r2SCAN gives Hf2ZrN2 (R-3m) an elongation of the Wulff polyhedron of 1.13, a flatness of the equilibrium crystal habit of 1, a fraction of the Wulff shape covered by the predominant {hkl} family of 94 %, a weighted surface energy of the Wulff shape of 1.75 J/m², an energy of formation for a particle 5 nanometres in size of -1.391 eV atom⁻¹ and a sphericity (Wulff construction) of 0.83.
r2SCAN gives Bi6PuO12 (R-3) an elongation of the Wulff polyhedron of 2.09, a flatness of the equilibrium crystal habit of 1, a fraction of the Wulff shape covered by the predominant {hkl} family of 74 %, a weighted surface energy of the Wulff shape of 0.346 J/m², an energy of formation for a particle 5 nanometres in size of -1.521 eV atom⁻¹ and a sphericity (Wulff construction) of 0.85.